Task: estimate the HSE06 result for F<sub>i</sub>–V<sub>Si</sub> in zinc blende Si<sub>0.5</sub>Ge<sub>0.5</sub> (ordered compound, not a random alloy, M<sub>tot</sub>(q = 0) = 1 μB, M<sub>tot</sub>(q = -1) = 2 μB) (remark: the same atoms are lower as another defect; the spin is unsure).
Answer: ΔQ (0/-1) 3.00 amu^½ Å and maximum displacement of any atom between the q = 0 and q = -1 geometries 0.15 Å

Q: What does r2SCAN give for Se<sub>Si</sub>–As<sub>Si</sub> in Si-I (total magnetic moment 0 μB for q = +1 and 1 μB for q = 0) (remark: depends on the cell's size)?
A: The ΔQ (+1/0) is 0.62 amu^½ Å and the maximum displacement of any atom between the q = +1 and q = 0 geometries is 0.05 Å.

Task: estimate the r2SCAN result for S on O's site in monoclinic HfO2 in P21/c (on the O site with 3 Hf neighbours at a mean 2.08 Å, net spin 0 μB at charge +6 and 1 μB at charge +5, in a metastable form at charge +6) (remark: it has rearranged away from the named sites; the same atoms are lower as another defect; one charge is never the lowest (negative U); an unsure charge correction).
Answer: ΔQ (+6/+5) 5.78 amu^½ Å and maximum displacement of any atom between the q = +6 and q = +5 geometries 0.79 Å

Task: estimate the HISS result for Zn<sub>Si</sub> in β-Si<sub>3</sub>N<sub>4</sub> (total magnetic moment 1 μB for q = +1 and 2 μB for q = 0) (remark: the spin is unsure).
Answer: ΔQ (+1/0) 4.03 amu^½ Å and maximum displacement of any atom between the q = +1 and q = 0 geometries 0.74 Å

Task: estimate the HSE06 result for W<sub>i</sub> in alpha-GaN (total magnetic moment 1 μB for q = +1 and 0 μB for q = 0) (remark: the same atoms are lower as another defect).
Answer: ΔQ (+1/0) 2.34 amu^½ Å and maximum displacement of any atom between the q = +1 and q = 0 geometries 0.10 Å

Task: estimate the r2SCAN result for V<sub>Si</sub>–O<sub>C</sub> in 4H-SiC (on a hexagonal C lattice site and a quasi-cubic Si lattice site, total spin moment 1 μB in the +1 charge state and 2 μB in the 0 charge state) (remark: may be a broken-symmetry spin state).
Answer: ΔQ (+1/0) 0.63 amu^½ Å and maximum displacement of any atom between the q = +1 and q = 0 geometries 0.06 Å

Q: What does r2SCAN give for Rh<sub>Al</sub> in alpha-Al<sub>2</sub>O<sub>3</sub> in R-3c (total magnetic moment 2 μB for q = +2 and 1 μB for q = +1)?
A: The ΔQ (+2/+1) is 0.84 amu^½ Å and the maximum displacement of any atom between the q = +2 and q = +1 geometries is 0.09 Å.

Task: estimate the DD-r2SCAN result for P<sub>Ga</sub> in ZB GaAs (μ<sub>tot</sub>(q = +1) = 1 μB, μ<sub>tot</sub>(q = 0) = 0 μB, q = 0 in a metastable atomic configuration) (remark: the same atoms are lower as another defect).
Answer: ΔQ (+1/0) 1.86 amu^½ Å and maximum displacement of any atom between the q = +1 and q = 0 geometries 0.08 Å

Task: estimate the DD-r2SCAN result for Pt<sub>Si</sub> in α-quartz SiO<sub>2</sub> (total magnetic moment 2 μB for q = 0 and 1 μB for q = -1).
Answer: ΔQ (0/-1) 3.68 amu^½ Å and maximum displacement of any atom between the q = 0 and q = -1 geometries 0.48 Å

Q: What does HSE06 give for interstitial H near the interface of amorphous HfO2 on amorphous InGaZn4O7 (6.4 Å into the amorphous InGaZn4O7 from interface 2, bonded to 1 O at charge +1, bonded to 1 Ga at charge -1) (remark: one site in one model; one charge is only metastable; this method missed its lab check; includes rebonding)?
A: The ΔQ (+1/0) is 17.3 amu^½ Å.

Q: What does DD-r2SCAN give for O on Ge's site in diamond-cubic Ge in Fd-3m (net spin 0 μB at charge 0 and 1 μB at charge -1) (remark: it has rearranged away from the named sites)?
A: The ΔQ (0/-1) is 2.36 amu^½ Å and the maximum displacement of any atom between the q = 0 and q = -1 geometries is 0.11 Å.

Q: What does HISS give for V<sub>O</sub> in Si<sub>2</sub>N<sub>2</sub>O in Cmc2<sub>1</sub> (total magnetic moment 0 μB for q = +2 and 1 μB for q = +1) (remark: one charge is never the lowest (negative U))?
A: The ΔQ (+2/+1) is 4.25 amu^½ Å and the maximum displacement of any atom between the q = +2 and q = +1 geometries is 0.51 Å.

Task: estimate the HSE06 result for C on O's site in β-Ga2O3 in C2/m (on the O site with 3 Ga neighbours at a mean 1.91 Å, net spin 0 μB at charge +4 and 1 μB at charge +3, in a metastable form at charge +4) (remark: it has rearranged away from the named sites; one charge is never the lowest (negative U); an unsure charge correction).
Answer: ΔQ (+4/+3) 3.00 amu^½ Å and maximum displacement of any atom between the q = +4 and q = +3 geometries 0.20 Å

Task: estimate the HSE06 result for interstitial hydrogen near the interface between amorphous HfO<sub>2</sub> and the underlying amorphous In<sub>3</sub>GaZn<sub>2</sub>O<sub>8</sub> (d = 5.6 Å from interface 2 into a-HfO<sub>2</sub>, first shell: 1 Hf / 1 O (charge +1), 2 Hf (charge -1)) (remark: one site in one model; one charge is only metastable; this method missed its lab check; includes rebonding).
Answer: ΔQ (+1/-1) 13.4 amu^½ Å

Q: What does r2SCAN give for V<sub>O</sub>–Si<sub>Ga</sub> in InGaZnO<sub>4</sub> in P2/m (with an ordered cation distribution, O site with local environment 1 Ga + 3 In, mean neighbour distance 2.15 Å, net spin moment 1 μB when the charge is +2 and 0 μB when it is +1, in a metastable geometry when it is +1) (remark: one charge is never the lowest (negative U); the pair isn't bound at some charges)?
A: The ΔQ (+2/+1) is 3.54 amu^½ Å and the maximum displacement of any atom between the q = +2 and q = +1 geometries is 0.19 Å.

Q: What does HSE06 give for vacant O site near the boundary between non-crystalline HfO<sub>2</sub> and non-crystalline Al<sub>2</sub>O<sub>3</sub> (1.0 Å from interface 2 in a-Al<sub>2</sub>O<sub>3</sub>, coordinated by 2 Al and 1 Hf) (remark: one site in one model; not converged with the cell's size; a lower structure may be missing; this method missed its lab check; includes rebonding)?
A: The ΔQ (+2/0) is 17.8 amu^½ Å.